Computed values

crystal & symmetry & method & incompressibility [GPa] \\
\hline
CuO6V2 & C2/c & r2SCAN+U & 19 \\
AlLuO3 & Pnma & r2SCAN & 221 \\